We ran DFT-r2SCAN on Sc3PdAg3O8 [C2/m, #12] and found that its nearest-neighbour bond length d(Pd–O) is 2.03 angstrom, its nearest-neighbour bond length d(Ag–O) is 2.07 angstrom and its nearest-neighbour bond length d(Sc–O) is 2.07 angstrom. When Co2CaB2 [Fddd, #70] is calculated with DFT-r2SCAN, the nearest-neighbour bond length d(Co–B) is 1.96 angstrom and the nearest-neighbour bond length d(Ca–B) is 2.81 angstrom. When CoCa3Sr [P2_1/m, #11] is calculated with DFT-r2SCAN, the nearest-neighbour Co–Co distance is 2.28 angstrom, the nearest-neighbour bond length d(Ca–Co) is 2.87 angstrom and the nearest-neighbour bond length d(Sr–Ca) is 3.95 angstrom. When C5H8N6OS2 [P-1, #2] is calculated with r2SCAN+rVV10, the nearest-neighbour bond length d(H–N) is 1.01 angstrom, the nearest-neighbour bond length d(C–H) is 1.09 angstrom, the nearest-neighbour bond length d(C–O) is 1.24 angstrom, the nearest-neighbour bond length d(C–N) is 1.32 angstrom, the nearest-neighbour bond length d(N–S) is 1.62 angstrom and the nearest-neighbour bond length d(C–S) is 1.70 angstrom.